Within HSE06 hybrid DFT, a (111)-oriented film of VK2Br6 (around 12 Å in thickness, indices relative to the ordered structure's axes, outermost K exchanged for Ag) (remark: doubtful) is found to have an electron affinity of 5.7 eV.
Within SOGGA, IrCo5Ti6 (Immm, no. 71) (remark: doubtful: it includes the strain energy of another functional's geometry) is found to have a formation energy per atom of -0.5 eV/atom.
A neutral fluorine vacancy (V_F) in ordered K1.5Na0.5PO3F (P-3m1, no. 164) (42-atom host supercell, chemical potentials taken from the elemental phases) was studied in SevenNet-l3i5 (machine-learned potential), where its energy of formation equals 4.9 eV.
Within HISS, the (010) facet of PbCsAs (R3m, no. 160) (19.6 Å thin film) is found to have an E_vac − E_VBM of 3.0 eV.
Substitutional bismuth on the tin site (Bi_Sn) (site 2 of 2) in Sn3CoMn2 (Cmmm, no. 65) (1 out of 18) was studied in r2SCAN meta-GGA, where its density of states within about 0.4 eV of the Fermi energy equals 0.527 states/eV per atom, its spin polarisation of the electronic states near the Fermi level equals -13.12 %, its total magnetization of the cell equals 49.72 Bohr magnetons and its largest single-site spin moment (m_max) equals 3.638 Bohr magnetons.
Within HSE06 hybrid DFT, Co4Mn2PdFe2 (C2/m, no. 12) (remark: doubtful: it includes the strain energy of another functional's geometry) is found to have a formation energy per atom of 0.2 eV/atom.
Within r2SCAN meta-GGA, the (10-10) facet of AlY6Sb2 (P-62m, no. 189) (21.2 Å thin film) is found to have an E_surf of 0.9 J/m^2.
Substitutional calcium on the strontium site (Ca_Sr) in AgSrSi (P6_3/mmc, no. 194) (1 out of 8) was studied in r2SCAN+SOC (remark: doubtful: it includes the strain energy of another functional's geometry), where its substitution energy E_sub equals 0.1 eV.